- a-InGaZnO4 at a low density of 4.75 g/cm³, In atom (bonded to 5 O; 2.20 Å from the defect) at an O vacancy holding one H (charge -1; as H on metal; the missing O was bonded to 3 In; nearest metals In at 2.0 Å, In at 2.2 Å, In at 2.3 Å, Ga at 3.2 Å and Zn at 3.6 Å): r²SCAN (remark: such values missed their lab check, which had only other elements; a learned potential made the glass; it may ionize in a larger cell; metals trap two of the electrons, and in HSE06 such forms are almost never as stable as charge +1) ¹¹⁵In NMR quadrupolar coupling parameter C_Q 335 MHz, asymmetry parameter η of the electric field gradient tensor 0.67